- GaN/AlN on Al0.625Ga0.375N(0001): HSE06 + SOC (remark: this method failed a lab check: barrier for holes) hole barrier from the first layer into the second 0.732 eV; vs experiment: the interface of AlN with GaN: valence band offset = 0.7 eV (in size, (0001) face)
- tetragonal TaO<sub>2</sub>(100)/monoclinic MoO<sub>2</sub>(100): r²SCAN+rVV10 work of separation 3.08 J/m², shortest distance across 1.94 Å, contact potential 0.510 eV
- Ba<sub>3</sub>Ir/Al<sub>2</sub>O<sub>3</sub> interface: r²SCAN with HSE06 band edges (remark: a learned potential made the glass; doubtful) hole barrier 5.09 eV
- monoclinic TaAs<sub>2</sub>(20-1) contact to antifluorite K<sub>2</sub>Te(110): r²SCAN+rVV10 with HSE06 band edges (remark: this method failed a lab check: a barrier's change between two metals on one substrate) electron barrier 1.07 eV, hole barrier 1.72 eV
- TiO<sub>2</sub>(110) (P4<sub>2</sub>/mnm)/tetragonal Ba<sub>2</sub>ZrO<sub>4</sub>(110), lattice match 2: r²SCAN+rVV10 work of separation 1.60 J/m², shortest distance across 1.80 Å, interface dipole 1.67 eV
- tetragonal FePt(001)/tetragonal MgH<sub>2</sub>(110), lattice match 3: r²SCAN+rVV10 (remark: this method failed a lab check: work of separation) work of separation 1.99 J/m²
- GaSe(0001) (P6<sub>3</sub>/mmc)/hexagonal BeO(11-20): r²SCAN+rVV10 work of separation 0.298 J/m², shortest distance across 3.10 Å, interface dipole -0.0616 eV
- cubic NaCl(100) deposited on cubic BaTe(100): r²SCAN+rVV10 with HSE06 band edges valence offset (film less substrate) -3.43 eV, conduction offset (film less substrate) 1.21 eV